Simulation summary

Task: estimate the MACE-MPA-0 (machine-learned potential) result for tetragonal lanthanum oxychloride.
Answer: lowest optical phonon frequency at Γ (imaginary shown as negative) 94.47 cm-1

Task: estimate the r2SCAN meta-GGA result for SbNbO₄ [P1̄].
Answer: lowest optical phonon frequency at Γ (imaginary shown as negative) 47.34 cm-1, relative permittivity ε_r (electronic contribution, averaged over directions) 5.218 and directionally averaged long-wavelength refractive index 2.284
Experimentally, SbNbO4 (stibiocolumbite, Pna21) has a refractive index of 2.4588 (single crystal, at 589 nm, greatest principal value).

Task: estimate the r2SCAN meta-GGA result for trigonal tellurium.
Answer: lowest optical phonon frequency at Γ (imaginary shown as negative) 82.25 cm-1

Q: What does DFT (PBE) give for an ultrathin sheet of boron nitride (+2.25% biaxial strain in its plane)?
A: The lowest optical phonon frequency at Γ (imaginary shown as negative) is 805.5 cm-1.

Q: What does PET-OMat-S (machine-learned potential) give for lanthanum manganese iron silicide (La₄Mn₃FeSi₄) [Pmm2]?
A: The lowest optical phonon frequency at Γ (imaginary shown as negative) is 72.71 cm-1.

Task: estimate the PET-MAD-S 1.6+D3(BJ) (machine-learned potential) result for Sn₂Ge₂SSe₇ [Cm].
Answer: lowest optical phonon frequency at Γ (imaginary shown as negative) 23.78 cm-1

Task: estimate the DFT (PBE) result for Sn₂SeTe [R3̄m].
Answer: lowest optical phonon frequency at Γ (imaginary shown as negative) -45.05 cm-1

Task: estimate the DFT (PBEsol) result for hcp copper [P6₃/mmc] (at 3 GPa).
Answer: lowest optical phonon frequency at Γ (imaginary shown as negative) 115.1 cm-1

Task: estimate the r2SCAN meta-GGA result for lead tin sulfide (PbSnS₂) [R3̄m] (on the lattice of PbSnSe2).
Answer: lowest optical phonon frequency at Γ (imaginary shown as negative) -106.4 cm-1

Task: estimate the PET-OMat-S (machine-learned potential) result for Cd₅S₂Se₂Te [I4̄m2] (-4.5% uniaxial strain along [001]).
Answer: lowest optical phonon frequency at Γ (imaginary shown as negative) 32.56 cm-1

Q: What does DFT (PBE) give for cubic perovskite rubidium lead iodide?
A: The lowest optical phonon frequency at Γ (imaginary shown as negative) is -29.96 cm-1 and the n_e − n_o is 0.000.

Q: What does PET-OMat-S (machine-learned potential) give for CoAl₂ intermetallic [P3̄m1]?
A: The lowest optical phonon frequency at Γ (imaginary shown as negative) is 162.8 cm-1.

Task: estimate the DFT (PBEsol) result for Ge2Sc2SeTe4 [Cm].
Answer: lowest optical phonon frequency at Γ (imaginary shown as negative) 41.15 cm-1

Task: estimate the PET-OMat-S (machine-learned potential) result for ruthenium silicide (RuSi₂) [Fm3̄m].
Answer: lowest optical phonon frequency at Γ (imaginary shown as negative) 270.6 cm-1

Q: What does DFT (PBEsol) give for an ultrathin sheet of carbon?
A: The lowest optical phonon frequency at Γ (imaginary shown as negative) is 878.3 cm-1.

Q: What does DFT (PBEsol) give for hafnium silicon selenide [P4/nmm] (+2% biaxial strain in the (001) plane)?
A: The lowest optical phonon frequency at Γ (imaginary shown as negative) is 90.04 cm-1.